Calculated properties

* Cu2Pb3SrO6 (C2, monoclinic): PBEsol highest Γ-point phonon frequency of the simulation cell 498.9 cm-1, largest local magnetic moment (spin contribution) 0.152 Bohr magnetons
* BaSrTi2O6 (BST50) (Fm-3m, cubic): PBEsol highest Γ-point phonon frequency of the simulation cell 787.4 cm-1
* LaAlTaNbO8 (P2): SevenNet-l3i5+D3(BJ) (machine-learned potential) highest Γ-point phonon frequency of the simulation cell 797.5 cm-1
* Sr2Zn2BiAsF2 (Imma): PBEsol highest Γ-point phonon frequency of the simulation cell 292.1 cm-1
* ScK3H4F2 (P-1, triclinic): PBEsol highest Γ-point phonon frequency of the simulation cell 1307 cm-1
* PbSrCu2Lu2Se6 (Amm2, orthorhombic): r2SCAN highest Γ-point phonon frequency of the simulation cell 188.0 cm-1, ΔH_mix relative to LuCuPbSe3 (Cmcm) and LuCuSrSe3 (Cmcm) -0.351 meV atom⁻¹
* ordered Ta0.75Nb2.25Cr (Pm-3m, cubic): PET-OMat-S (machine-learned potential) highest Γ-point phonon frequency of the simulation cell 218.2 cm-1, ΔH_mix relative to Nb3Cr (Fm-3m) and Ta3Cr (Fm-3m) 18.51 meV atom⁻¹
* AgGe2AsP2 (Cc, monoclinic): SevenNet-0 (machine-learned potential) highest Γ-point phonon frequency of the simulation cell 303.7 cm-1, ΔH_mix relative to AgGe2P3 (Cc) and AgGe2As3 (Cc) -7.645 meV atom⁻¹
* TiZrLi4O6 (C2, monoclinic): rigid-ion Morse (force field) highest Γ-point phonon frequency of the simulation cell 841.6 cm-1, ΔH_mix relative to Li2TiO3 (C2/c) and Li2ZrO3 (C2/c) -0.996 meV atom⁻¹
* ZnRuFeBa3O9 (P3m1, trigonal): SevenNet-0 (machine-learned potential) (remark: not the ground state) highest Γ-point phonon frequency of the simulation cell 621.6 cm-1, ΔH_mix relative to Ba3Ru2ZnO9 (P-3m1) and Ba3Fe2ZnO9 (P-3m1) -45.02 meV atom⁻¹
* CmCdO2 (P4/mmm, tetragonal): PBEsol highest Γ-point phonon frequency of the simulation cell 264.0 cm-1, largest local magnetic moment (spin contribution) 6.228 Bohr magnetons